DFT results

At the ωB97M-V/SMD//B3LYP-D4 with no outer waters level, the [Fe(NO3)(H2O)5]2+ cation in aqueous media (pentagonal bipyramidal, sextet, ligand bound by 2 O; ligand, in any protonation state: nitrate) shows a lowest Wiberg bond order from Fe to the ligand's O of 0.24, a highest Wiberg bond order from Fe to the ligand's O of 0.25, a Fe–Ow Wiberg bond index (min) of 0.21 and a maximum Fe–OH₂ Wiberg bond index of 0.26.